DFT results

formula & symmetry & system & method & density of states within about 0.4 eV of the Fermi energy [states/eV per atom] & E$_{strained}$ − E$_{unstrained}$ [meV atom⁻¹] & average in-plane stress (σ$_{xx}$ + σ$_{yy}$)/2 (tensile > 0) [GPa] \\
\hline
Pd3 Pt6 Sc1 Y2 & C2/m & (010) in-plane biaxial strain of -0.75% & SOGGA11 & 0.695 & 1.839 & -2.181 \\